Simulation summary

Within PBE0-D3(BJ)/SMD//B3LYP-D4 with no outer waters, the aqueous conversion of [Hf(NH2O)(OH)3(H2O)2] (distorted pentagonal bipyramidal, singlet, ligand bound by 1 O on N and 1 amine N) to [Hf(NH2OH)(OH)4(H2O)] (octahedral, singlet, ligand bound by 1 O on N, protonated at amine N) (balanced by liquid water; ligand, in any protonation state: hydroxylamine) (remark: not checked against measurements) is found to have a change in standard Gibbs free energy at 25 °C of -6.3 kJ mol⁻¹.